First-principles data

When Ga1 Ni1 Pt1 Sc1 (10-10) (P6_3mc, hexagonal) (film thickness 10.8 Å) is calculated with DFT-HSE06, the calculated band gap is 0.00 eV.
When Fe substituting for vanadium in D022 VPd3 (1 out of 8) is calculated with TASK (remark: doubtful), the net spin moment of the cell is 17.27 μB.
We ran r²SCAN-L on B1 Pd4 Pt2 Y2 (I4/mmm, tetragonal) (remark: doubtful: it includes the strain energy of another functional's geometry) and found that its formation energy is -0.89 eV/atom.
When Ru substituting for Bi (6-fold site) in BiO2 (P-1) (1 in 12) is calculated with DFT-PBEsol, the substitution energy is 0.05 eV.
We ran DFT-HSE06 on Mo substituting for Ti (site 2 of 2) in Ti3CrC4 (R-3m) (1 in 12) (remark: doubtful) and found that its substitution energy is 1.39 eV.
When Br substituting for Cl in As2 Cl2 Hg3 (P-1, triclinic) (1 out of 10) is calculated with SevenNet-l3i5+D3(BJ) (machine-learned potential), the substitution energy is 0.10 eV.
We ran DFT (LDA) on Y2Sc3In2N7 (I4mm) (remark: doubtful: it includes the strain energy of another functional's geometry) and found that its formation energy is -1.76 eV/atom.
We ran DFT-r2SCAN on neutral O at an interstitial site in Mg1 N1 Y3 (Pm-3m, cubic) (calculated in a cell of 40 atoms) and found that its largest shift of a host atom is 0.082 Å.